Calculated properties

According to PBEsol on HSE06 geometries, the Al_La–Y_La pair in hexagonal La2O3 (space group P-3m1) (charge -1, spin 1/2, about Cs symmetry, nucleus: La with 7 O at 2.37 to 2.82 Å, 5.21 Å from the atom with the most spin) (remark: the isotropic part lacks core polarization) has a ¹³⁹La isotropic hyperfine coupling constant of -1.73 MHz and an axial component T of the ¹³⁹La A-tensor (A∥ = a_iso + 2T) of 4.17 MHz.